Calculated properties

LuN2OTa [Ima2] was studied in r²SCAN, where its hole effective mass m_h* harmonically averaged over directions equals 1.346 m_e, its shear modulus (VRH average) equals 110.8 GPa, its Hill-averaged Young's modulus equals 286.2 GPa, its Voigt-Reuss-Hill Poisson ratio ν_VRH equals 0.292 and its speed of sound (longitudinal, polycrystalline) equals 5.859 km/s.

AlAs2Ga3GeSe [Cm] was studied in r²SCAN, where its hole effective mass m_h* harmonically averaged over directions equals 0.202 m_e, its highest Γ-point phonon frequency of the simulation cell equals 374.2 cm⁻¹ and its mixing enthalpy with respect to I-42m Ga4GeAs2Se and I-42m Al4GeAs2Se equals 0.502 meV atom⁻¹.